DFT-r2SCAN gives PdCa (Cmcm, #63) a net magnetic moment of 0.00 μB per atom.
DFT-r2SCAN gives Sc3Zr2Sb3 (P63/mcm) a net magnetic moment of 0.00 μB per atom.